Compound & Space group & System & Method & Remark & Result & experiment \\
\hline
Na2 Nb1 O4 Tl1 & I$\bar{4}$2m & - & r²SCAN & - & hole mass (harmonic mean over directions) 2.115 m_e & - \\
CaMgPF & P4/nmm & - & r2SCAN+rVV10 & doubtful & hole mass (harmonic mean over directions) 0.684 m_e & - \\
15R-ZnS & - & - & LDA & - & hole mass (harmonic mean over directions) 0.397 m_e & ZnS (phase not stated): hole mass = 0.59 m_e \\
Cs3 H1 O4 S1 & P$\bar{4}$3m & uniaxially strained by +1% along [111] & PBEsol & - & hole mass (harmonic mean over directions) 0.505 m_e; energy relative to the unstrained cell 0.133 meV/atom; uniaxial stress, positive in tension 0.278 GPa & - \\
ordered Ba$_{0.5}$Sr$_{0.5}$CaZnN$_2$ & Amm2 & - & PBEsol & - & hole mass (harmonic mean over directions) 0.678 m_e & - \\
Sn1 Te4 Zr1 & Cmc2$_1$ & - & r2SCAN+D3(BJ) & - & hole mass (harmonic mean over directions) 0.421 m_e & - \\
Ge2 N4 Si1 & P2$_1$/m & - & PBEsol & - & hole mass (harmonic mean over directions) 1.352 m_e & - \\
Mg2 Pb1 Se2 Sn1 Te2 & P3m1 & (0001) in-plane biaxial strain of -3% & PBEsol & - & hole mass (harmonic mean over directions) 0.515 m_e; median energy of the optical transitions 3.585 eV; energy relative to the unstrained cell 12.32 meV/atom; mean in-plane stress, positive in tension -2.108 GPa & - \\
Al1 Ga6 P1 Sb6 & Imm2 & (001) in-plane biaxial strain of -3% & PBEsol & doubtful: the gap is so narrow that the bands may be inverted & hole mass (harmonic mean over directions) 0.166 m_e & - \\
Se & C222$_1$ & uniaxially strained by -3% along [010] & TASK & - & hole mass (harmonic mean over directions) 0.885 m_e & unstrained Se (trigonal, P3121): hole mass = 1.4 m_e (density-of-states) \\
Cd1 Ga4 Sb4 Se1 & R3m & - & r²SCAN & - & hole mass (harmonic mean over directions) 0.066 m_e & - \\
As2 Ba1 Ca1 Hg1 & Cmc2$_1$ & - & r²SCAN & - & hole mass (harmonic mean over directions) 0.198 m_e & - \\
Ag1 Li1 Pb2 S3 & Cm & - & PBEsol & - & hole mass (harmonic mean over directions) 0.579 m_e; shear modulus (Hill average) 15.98 GPa; Young's modulus (Hill average) 40.88 GPa; Poisson's ratio (Hill average) 0.279; longitudinal speed of sound in a polycrystal 2.833 km/s & - \\
Al1 Mg2 Na1 S3 Se1 & Cm & (010) in-plane biaxial strain of +2% & PBEsol & doubtful & hole mass (harmonic mean over directions) 1.634 m_e & - \\
Br2 La2 Sn1 & R$\bar{3}$m & - & r2SCAN+D3(BJ) & - & hole mass (harmonic mean over directions) 0.675 m_e & - \\
2H-MoTe$_2$ & - & (11$\bar{2}$0) in-plane biaxial strain of +0.75% & HSE06 & doubtful & hole mass (harmonic mean over directions) 1.203 m_e & - \\
Hg3HfSe2Br6 & P21/c & - & LDA & - & hole mass (harmonic mean over directions) 2.111 m_e & - \\
C$_{10}$H$_8$BrN$_3$O$_2$ & P2$_1$/m & - & EV93 & doubtful: the k-points may have missed a band edge, or a crossing of bands & hole mass (harmonic mean over directions) 6.112 m_e & - \\
C1 Se2 & P4$_2$/mnm & - & LDA+SOC & doubtful & hole mass (harmonic mean over directions) 1.183 m_e & - \\
Br2 Sr2 Te1 & R$\bar{3}$m & - & r2SCAN+D3(BJ) & - & hole mass (harmonic mean over directions) 0.746 m_e; shear modulus (Hill average) 9.62 GPa; Young's modulus (Hill average) 24.62 GPa; elastic constant C11 45.42 GPa; elastic constant C12 13.13 GPa & - \\
ordered CdSe$_{0.5}$S$_{0.25}$Te$_{0.25}$ & I$\bar{4}$2m & - & PBEsol & - & hole mass (harmonic mean over directions) 0.174 m_e & - \\
Nb4 O12 Pb1 Sr1 & P2/m & using the BaSrNb$_4$O$_{12}$ cell parameters & r²SCAN & - & hole mass (harmonic mean over directions) 1.866 m_e & - \\
AgCNSe & Pnnm & +2.4% biaxial strain in the (010) plane, other dimensions held & PBEsol & - & hole mass (harmonic mean over directions) 0.586 m_e; energy relative to the unstrained cell 2.139 meV/atom; mean in-plane stress, positive in tension 0.728 GPa & - \\
Mg3 Se2 Te1 & Immm & (010) in-plane biaxial strain of +2% & GLLB-SC & - & hole mass (harmonic mean over directions) 0.579 m_e & - \\